formula & space group & system & functional & remark & result \\
\hline
(010) Bi2RbBr7 surface & P-1, no. 2 & film thickness 9.1 Å & r²SCAN & doubtful: it includes the strain energy of another functional's geometry & γ_surf 0.05 J m⁻² \\
NbLu3O7 & Cmcm, no. 63 & - & PBEsol & doubtful & electron band mass 2.33 m_e \\
MoW2N3 & P-6m2, no. 187 & - & PBEsol & - & lowest q = 0 optical phonon frequency ν_opt (minus sign if imaginary) 86.25 cm⁻¹ \\
Ge7SbSi16 & Pm, no. 6 & mid pair & r²SCAN & - & shortest Sb···Sb pair distance d_min 3.900 angstrom \\
Cu2Ba2SO3 & Fmmm, no. 69 & - & SevenNet-0 (machine-learned potential) & - & bulk elastic modulus 80 GPa \\
MnAgSe2 & P-3m1, no. 164 & - & HSE06 & - & max. atomic spin moment ms 4.379 μB \\
(010) GaAuCa2 surface & Amm2, no. 38 & film thickness 4.1 Å & SevenNet-l3i5 (machine-learned potential) & - & γ_surf 0.53 J m⁻² \\
ZrS2I2 & C2/m, no. 12 & atomically thin sheet, 2 layers thick & TASK & - & E_vac − E_VBM 6.36 eV \\
fcc nickel & - & substitutional chromium dopant (Cr_Ni), site fraction 1/27 & HSE12s & doubtful: the cells may be in different spin or electronic states, so their differences needn't come from the stated change & average DOS within approximately ±0.4 eV of the Fermi level 0.233 states/eV per atom; spin polarisation in the vicinity of the Fermi level -27.50 %; net spin magnetization integrated over the cell 27.49 μB; max. atomic spin moment ms 3.325 μB \\
Rb2CrCl4 (rubidium tetrachlorochromate(II)) & I4/mmm, no. 139 & - & PBEsol+SOC & - & magnetization M 0.57 μB per atom \\
Rh2SrSiGe & Cmme, no. 67 & - & rev-vdW-DF2 & - & average DOS within approximately ±0.4 eV of the Fermi level 0.528 states/eV per atom \\
BPSe4 & I-4 & (100) surface, 8.4 Å film & PBEsol & - & E_vac − E_VBM 5.40 eV \\
double perovskite strontium aluminum tantalate & - & substitutional hydrogen on the oxygen site (H_O), site fraction 1/24 & PBEsol+SOC & doubtful: the moment doesn't fit the electron count, so bands are partly filled on this k-mesh & net spin magnetization integrated over the cell 0.900 μB; max. atomic spin moment ms 0.430 μB; magnitude of the largest atomic orbital magnetic moment 0.330 μB \\
(11-20) rhombohedral KO3I surface & - & film thickness 12.3 Å & PBEsol & - & γ_surf 0.19 J m⁻² \\
MgTe & R3m & P substituting for Te (site 3 of 3), 1 in 12 & mBJ & doubtful: the moment doesn't fit the electron count, so bands are partly filled on this k-mesh & net spin magnetization integrated over the cell 0.828 μB; max. atomic spin moment ms 0.240 μB \\
ZnO2 (zinc peroxide) & Pa-3, no. 205 & (001) facet, film thickness 4.9 Å & HSE06 & - & ⟨dNN⟩ 1.659 angstrom; distance between the top and bottom atomic planes of the slab 3.272 angstrom; smallest interatomic separation 1.470 angstrom \\